Y3O3S (space group R-3)
functional: DFT-r2SCAN
field gradient Vzz (Y): 3.28 ×10²¹ V/m²
field gradient's asymmetry (Y): 0.49
field gradient Vzz (O): -1.34 ×10²¹ V/m²
field gradient's asymmetry (O): 0.49
quadrupole coupling size (O): 0.828 MHz
highest NQR line (O): 0.238 MHz